DFT results

Aurivillius-phase SrBi2Ta2O9 in Cmc21, Na on Sr's site by DD-RSH-CAM -> distance from the Na atom to its nearest neighbour, O (charge +1) 2.46 Å, displacement of the Na atom from the lattice site (charge +1) 0.15 Å, distance from the Na atom to its nearest neighbour, O (charge -1) 2.53 Å, displacement of the Na atom from the lattice site (charge -1) 0.08 Å